Calculated properties

Compound; Symmetry; System; Method; Remark; Result
Cu; Fm-3m; vacancy-trapped argon, Ar at a site neighboring 12 Cu; PBEsol on rescaled r²SCAN geometries; "not checked against measurements; the small cell strains the interstitial, raising its energy"; "Eb of interstitial Ar to the vacancy (no ZPE, Eb > 0 for attraction) 4.53 eV; Ar–vacancy binding energy (relative to interstitial Ar, positive for attraction, with r2SCAN ZPE correction) 4.53 eV"
a shorted capacitor of polar (Pca21) Hf0.5Zr0.5O2 (001) between W(110) electrodes; -; 8 cation planes thick, ordered alloy, bcc W strained to fit the film, abrupt single-domain model, polarization counted from cubic fluorite, with 1/2 O added and 1/2 H added for each outermost cation at its top interface, polarized toward the top interface; TASK on r²SCAN+rVV10 geometries; the same calculation in HSE06 missed its lab check; "electron barrier height for polarization directed away from the interface 1.87 eV; electron barrier height for polarization directed toward the interface 1.96 eV; hole Schottky barrier height with polarization pointing away from the interface 3.48 eV; hole Schottky barrier height with polarization pointing toward the interface 3.38 eV"